First-principles data

[DD-RSH-CAM+SOC] orthorhombic ordered Cd0.75Zn0.25Te0.75S0.25 (Pmm2, no. 25), uniaxial [001] strain of -1%: calculated direct band gap = 1.418 eV
[r2SCAN+SOC] AgInTe2 (P3m1): density of states within about 0.2 eV of the Fermi energy = 0.115 states/eV per atom
[MACE-MPA-0 (machine-learned potential)] tetragonal ordered Hf0.25Zr0.75TaN (I4mm, no. 107): softest optical mode frequency at q = 0 (negative if unstable) = 75.74 cm⁻¹
[LDA] monoclinic AlHg2CuSeS3 (Cm, no. 8) (remark: doubtful: it includes the strain energy of another functional's geometry): CuHg2AlS4–CuHg2AlSe4 mixing energy (I-42m endmembers as reference) = 2.971 meV atom⁻¹
[r2SCAN] orthorhombic ordered Sc0.25Ga0.5Al0.25N (Pmm2, no. 25): volume = 12 Å3/atom
[HSE06] Hf3TiPd2 (P4mm), -2.4% biaxial strain in the (001) plane, other dimensions held: calculated bandgap energy = 0.0 eV
[AM05] tetragonal TiSiO4 (I-4m2, no. 119) (remark: without LO-TO splitting): highest optical phonon frequency at Γ = 803 cm⁻¹
[HSE06] tetragonal AuIrY2C (P4/mmm, no. 123): calculated bandgap energy = 0.0 eV
[HSE06] AuInTe4 (C2/m), -3% biaxial strain in the (001) plane: density of states within about 0.2 eV of the Fermi energy = 0.135 states/eV per atom, E_strain = 9.045 meV atom⁻¹, mean biaxial stress (tension positive) = -1.430 GPa
[PBEsol] hexagonal Y2O3 (P-3m1, no. 164), [0001]–[11-20] shear strain: +1.8%: static dielectric constant κ = 20; vs measured: Y2O3 (Ia-3): static permittivity 15 (gate dielectric)
[HSE12s] cubic Au3Pt (Pm-3m, no. 221), fixed PtPd3 cell: calculated bandgap energy = 0.0 eV
[MACE-MPA-0+D3(BJ) (machine-learned potential)] CdHgZn5Se7 (R3m) (remark: without LO-TO splitting): highest optical phonon frequency at Γ = 233 cm⁻¹
[PET-MAD-S 1.6 (machine-learned potential)] rhombohedral Al5N2P3 (R3m, no. 160): isotropic shear modulus μ (Hill approximation) = 59.41 GPa, aggregate Young's modulus Y (VRH) = 150.0 GPa, C11 = 173.0 GPa, C12 = 52.69 GPa, C13 = 63.55 GPa, C33 = 259.8 GPa
[HSE06] monoclinic RhRu2 (C2/c, no. 15): E_f = 0.0 eV atom⁻¹
[r2SCAN+D3(BJ)] Sr2SnI6 (C2/m), +1.5% biaxial strain in the (001) plane: softest optical mode frequency at q = 0 (negative if unstable) = 18.61 cm⁻¹
[r2SCAN] tetragonal ordered ZnS0.8Se0.2 (I-4, no. 82): calculated bandgap energy = 2.5 eV